Computed values

compound, space group, functional, result
MgZn2Ga2O6, R3m, r2SCAN+D3(BJ), harmonic average of the effective mass of holes over crystal directions 1.417 m0
Co2SbAsS2, P21, r2SCAN+rVV10, harmonic average of the effective mass of holes over crystal directions 0.528 m0; mixing energy relative to CoAsS and CoSbS in the Pca21 structure 23.95 meV atom⁻¹